r²SCAN with spin–orbit coupling gives PbN2Br2 (C2/m) a r2SCAN gap with the coupling of 2.64 eV.
DFT-r2SCAN gives cesium copper fluoride (Cs2CuF6) (I4/mmm) a mean Bader charge (Cs) of 0.94 e, a mean Bader charge (Cu) of 1.81 e and a mean Bader charge (F) of -0.62 e.
DFT-r2SCAN gives titanium gallium antimonide (Ti8GaSb2) (C2/m) a largest spin moment within a sphere of 0.86 μB.
DFT-r2SCAN gives SrLaPd4Ge4 (P4/mmm) an elastic constant (C11) of 163 GPa, an elastic constant (C12) of 53.2 GPa, an elastic constant (C13) of 79.0 GPa, an elastic constant (C33) of 136 GPa, an elastic constant (C44) of 44.9 GPa and an elastic constant (C66) of 28.8 GPa.
DFT-r2SCAN predicts that Mg4AuBi intermetallic (Pmc2_1) has a resistivity times mean free path along worst axis of 46.9 ×10⁻¹⁶ Ω m².
r²SCAN+rVV10 predicts that Am2AtBr3 (P6_3mc) has an other spins edge below the valence band top of 2.50 eV and an other spins edge above the conduction band bottom of 0.61 eV.
DFT-r2SCAN predicts that ScRhPd2 intermetallic (P4/mmm) has a mean Bader basin volume (Sc) of 9.6 Å³, a mean Bader basin volume (Rh) of 17.6 Å³ and a mean Bader basin volume (Pd) of 17.1 Å³.
DFT-r2SCAN predicts that sodium molybdenum nitride (Na3MoN3) (Cc) has a bulk over shear modulus of 1.95, a longitudinal sound speed of 5.46 km/s, a transverse sound speed of 3.01 km/s, a mean sound speed of 3.35 km/s, a Debye temperature of 404 K and a minimum lattice thermal conductivity of 1.0 W/(m K).
r²SCAN+rVV10 shifted to the HSE06 gap gives CuPO3F·2H2O (P2_1/c) a refractive index at 589 nm (nearly perpendicular to the bc plane) of 1.51, a refractive index at 589 nm (at 7° from c) of 1.58 and a refractive index at 589 nm (along b) of 1.59.
DFT-HSE06 predicts that YInBi2 intermetallic (P4/mmm) has a computed band gap of 0.00 eV.
DFT-r2SCAN predicts that VAu7 intermetallic (Fm-3m) has an absorption of a small sphere in water (400 to 700 nm) of 24 μm²/μm³ and an absorption of a small sphere in water (700 to 1350 nm) of 2.6 μm²/μm³.
r²SCAN+U predicts that La4MgMo2O12 (P-1) has an electrons per atom (filled shells, La 5d) of 1.1, a band centre from the valence band top (filled shells, La 5d) of -3.90 eV, an electrons per atom (filled shells, La 4f) of 0.2, a band centre from the valence band top (filled shells, La 4f) of -2.90 eV, an electrons per atom (filled shells, Mo 4d) of 3.5 and a band centre from the valence band top (filled shells, Mo 4d) of -4.74 eV.
DFT-r2SCAN predicts that Mg4Pd2Au3 intermetallic (C2/m) has an interband ε2 (3 eV) of 8.3 and an interband ε2 (5 eV) of 4.3.
DFT-r2SCAN gives MnFe14Ir intermetallic (Cmmm) a resistivity times mean free path along worst axis of 13.0 ×10⁻¹⁶ Ω m² and a spin polarisation of current of 54 %.
DFT-r2SCAN gives CaZn5Ga2 intermetallic (Immm) a mean Bader charge (Ca) of 1.40 e, a mean Bader charge (Zn) of -0.10 e and a mean Bader charge (Ga) of -0.44 e.
DFT-r2SCAN gives scandium palladium germanide (Sc4Pd7Ge6) (Im-3m) an interband ε2 (3 eV) of 13 and an interband ε2 (5 eV) of 8.0.
DFT-r2SCAN gives strontium copper phosphide (SrCuP2) (Fmm2) a wavelength (dip in reflectance) of 460 nm and a reflectance (dip in reflectance) of 30 %.
r²SCAN with spin–orbit coupling predicts that potassium aluminum sulfide (KAl5S8) (C2/m) has a valence spin splitting of 0.00 meV, a valence spin splitting coefficient α of 0.00 eV Å, a conduction spin splitting of 0.00 meV and a conduction spin splitting coefficient α of 0.00 eV Å.
DFT-r2SCAN gives HfTiSbP (P63mc) a reflectance (450 nm) of 45 %, a reflectance (550 nm) of 47 %, a reflectance (633 nm) of 47 % and a reflectance (650 nm) of 47 %.
r²SCAN+rVV10 gives lithium thallium telluride (LiTlTe2) (I-42d) an electron density of states mass of 0.21 m_e, an effective density of conduction states at 300 K of 2.5e+18 per cm³, a distance to the next conduction band of 0.53 eV, a hole mass of 0.69 m_e, a hole density of states mass of 1.2 m_e and an effective density of valence states at 300 K of 3.2e+19 per cm³.
DFT-r2SCAN predicts that Ba2Pd4InGa3 intermetallic (P-4m2) has a width of hyperbolic range of 0.00 eV and a mean interband ε2 from 800 to 2500 nm of 38.
DFT-r2SCAN gives Ba2MgAg2 intermetallic (P4/mbm) a mean Bader charge (Ba) of 1.12 e, a mean Bader charge (Mg) of 0.10 e and a mean Bader charge (Ag) of -1.17 e.
r²SCAN+U predicts that magnesium nickel tungsten oxide (Mg2NiWO6) (P2_1/c) has a hole mass (along b) of 3.0 m_e, a hole mass (at 3° from a) of 3.3 m_e and a hole mass (at 3° from the normal to the ab plane) of 9.3 m_e.
DFT-r2SCAN predicts that Gd5O4(TeO3)2Br3 (C2/m) has an electron density of states mass of 3.1 m_e, an effective density of conduction states at 300 K of 1.4e+20 per cm³, a distance to the next conduction band of its spin of 0.04 eV, a hole mass of 3.4 m_e, a hole density of states mass of 5.2 m_e and an effective density of valence states at 300 K of 3e+20 per cm³.
r²SCAN+U predicts that UMoO5 (Pcca) has an electron effective mass of 12.00 electron masses.
DFT-HSE06 gives cesium zinc hydride (Cs3ZnH5) (I4/mcm) a computed band gap of 3.70 eV.
DFT-r2SCAN predicts that SrIrCuZn (R3m) has an elastic constant (C11) of 172 GPa, an elastic constant (C12) of 80.8 GPa, an elastic constant (C13) of 20.4 GPa, an elastic constant (C33) of 108 GPa, an elastic constant (C44) of 12.9 GPa and an elastic constant (C14) of 1.4 GPa.
DFT-r2SCAN predicts that Ti6C3O2 (C2/m) has an absorption of a small sphere in water (400 to 700 nm) of 23 μm²/μm³ and an absorption of a small sphere in water (700 to 1350 nm) of 5.4 μm²/μm³.
DFT-r2SCAN predicts that NbRh4In3 intermetallic (I4/mmm) has a colour CIELAB (L*) of 80, a colour CIELAB (a*) of 0.00, a colour CIELAB (b*) of 1 and a colour CIELAB (C*) of 1.
r²SCAN+U gives sodium nickel cobalt fluoride (NaNi2CoF8) (Cmmm) a nearest neighbours (Co–F) of 1.89 Å, a nearest neighbours (Ni–F) of 1.98 Å and a nearest neighbours (Na–F) of 2.14 Å.
DFT-r2SCAN gives BaAu2O2 (I41/amd) an electron mass (in the ab plane) of 0.30 m_e and an electron mass (along c) of 0.65 m_e.
r²SCAN+U gives NaPb2PuCl8 (P2/m) an electrons per atom (filled shells, Cl 3p) of 5.5 and a band centre from the valence band top (filled shells, Cl 3p) of -2.51 eV.